## BaMg2V2O8 (#142)
r2SCAN results
per-atom electron population of the occupied Ba(5p) states: 5.9
Ba 5p-band center vs. VBM (occupied states): -9.86 eV
per-atom electron population of the occupied V(3d) states: 2.9
V 3d-band center vs. VBM (occupied states): -2.81 eV
per-atom electron population of the occupied O(2p) states: 5.0
O 2p-band center vs. VBM (occupied states): -1.78 eV